r2SCAN+rVV10 predicts that the reaction Hf-O + CH3OH → Hf-OCH3 + H-O of one molecule with one Hf-O bond in vitreous HfSiO4 (single typical site: bond length 2.02 Å, Hf under attack with 6 O neighbors, departing O with 3 Hf neighbors and angles to the bond of 113° and 147°) (remark: a learned potential made the glass; other bonds change too; the attacked bond doesn't fully break) has a ZPE correction to the barrier measured from the separated reactants (free gas and empty glass) of 0.03 eV and a ZPE(products) − ZPE(free reactant molecule) − ZPE(empty glass) of 0.15 eV.